According to r²SCAN+rVV10, ordered Hg$_{0.5}$Cd$_{0.5}$S (I-42d) has a volume per atom of 25.3 Å^3/atom. At the hybrid DFT (HSE06) level, KSiB3 (R-3m) shows a calculated band gap of 3.21 eV. According to hybrid DFT (HSE06), TmAgTe₂ (P-3m1) (remark: 4f levels left out) has a calculated band gap of 1.18 eV. At the r²SCAN with the gap of HSE06, with independent particles level, ordered Ga$_{0.5}$Al$_{0.5}$S (C2/c) shows an extinction coefficient κ of the film at a wavelength of 193 nm of 1.81 and a film refractive index at 193 nm of 2.25. According to r²SCAN+rVV10, KCdAs (P63/mmc) has a calculated Kane parameter E$_{p}$ for the transition across the lowest direct bandgap of 9.14 eV. According to r²SCAN, quasi-harmonic to first order, Os$_{15}$PdSi$_{16}$ (R3) has a direction-averaged linear expansion coefficient α$_{L}$(300 K) computed with the r2SCAN functional of 4.4 ×10⁻⁶ K⁻¹, a mean linear CTE (300–1000 K, r2SCAN) of 4.6 ×10⁻⁶ K⁻¹, a r2SCAN Grüneisen parameter γ at 300 K of 0.99 and a r2SCAN thermal pressure coefficient at 300 K of 2.67 MPa/K. According to DFT (r2SCAN), an Y$_{2}$Re$_{3}$Ru(10-12) slab (P6$_{3}$/mmc) has an E$_{vac}$ − E$_{F}$ of 3.38 eV. At the hybrid DFT (HSE06) level, Na$_{2}$Cd$_{3}$Si$_{3}$O$_{10}$ (C2/c) shows an assured HSE06 electron DOS effective mass of 0.42 m0.